Computed values

Q: What does DFT-HSE06 give for BiSbV$_2$O$_8$ (space group P422, #89) (remark: doubtful: it includes the strain energy of another functional's geometry)?
A: The ΔE$_{mix}$ vs. P4/nbm BiVO$_4$ and P4/nbm SbVO$_4$ is 2.485 meV atom⁻¹.